We ran PBEsol on Pb4SnS4Se [I4mm] and found that its hole mass (harmonic mean over directions) is 0.271 m_e.
When a (001)-cut slab of YN (yttrium nitride) (thickness ~7 Å, In replacing the outermost Y atoms) is calculated with PBEsol, the work function is 4.94 eV.
When HfZrN2 [P-6m2] is calculated with PET-OMat-S (machine-learned potential), the shear modulus (Hill average) is 140.5 GPa, the Young's modulus (Hill average) is 352.1 GPa, the elastic constant C11 is 451.0 GPa, the elastic constant C12 is 143.8 GPa, the elastic constant C13 is 116.7 GPa and the elastic constant C33 is 479.0 GPa.
When the (010) facet of WMo3 [Cmmm] (6.7 Å thick layer) is calculated with PBE, the work function is 4.71 eV.
When the (10-10) surface of wurtzite ZnO [P63mc] (14.2 Å film) is calculated with PBE+D3 (remark: doubtful: it includes the strain energy of another functional's geometry), the surface energy is 1.15 J/m2.
We ran PBE on the (100) facet of MgCuO2 [Pmn2_1] (5.0 Å thick layer) and found that its work function is 4.75 eV.
When Ta3B2Si [C2/m] is calculated with LDA, the density of states within about 0.4 eV of the Fermi level is 0.358 states/eV per atom.
We ran rev-vdW-DF2 on a 2D sheet of Fe2PBr [P4mm] (layer count 4) and found that its density of states within about 0.2 eV of the Fermi level is 0.698 states/eV per atom, its spin polarisation near the Fermi level is -21.57 % and its largest spin moment on one atom is 2.268 μB.
When the (001) surface of baddeleyite-type TiO2 [P21/c] (5.0 Å film) is calculated with PBE, the electron affinity is 4.59 eV. In experiments on TiO2 (phase not stated), the electron affinity is 4 eV.
When a (11-20) film of LaGa2 (about 8 Å thick, with Ge for the outermost Ga) is calculated with PBEsol (remark: doubtful), the density of states within about 0.2 eV of the Fermi level is 0.528 states/eV per atom.
We ran PBEsol on neutral Ge_Ti (site 1 of 3) in Ti2GeSi3 [C222] (24-atom supercell, referenced to the pure elements) and found that its formation energy is 4.12 eV.
We ran PBE0 on Sb_Sn in TiSnS4 [P3m1] (1 out of 4) (remark: doubtful) and found that its net spin moment of the cell is 0.500 μB and its largest spin moment on one atom is 0.099 μB.
We ran LAK on LiBiHfTiO6 [R3] and found that its hole mass (harmonic mean over directions) is 2.411 m_e.
When Ge_Al (3-fold site) in Al2NP [P3m1] (1 out of 18) is calculated with PBE, the substitution energy is 2.16 eV.
When the (110) facet of hawleyite (cadmium sulphide) (16.8 Å thick layer) is calculated with PBE, the mean distance to the nearest neighbour is 2.526 Å, the distance between the film's outermost nuclei is 14.95 Å and the shortest distance between two atoms is 2.478 Å.
We ran PBE on Al_Sn in SnSi4C5 [P3m1] (1 out of 7) (remark: doubtful: the moment doesn't fit the electron count, so bands are partly filled on this k-mesh) and found that its net spin moment of the cell is 0.556 μB and its largest spin moment on one atom is 0.049 μB.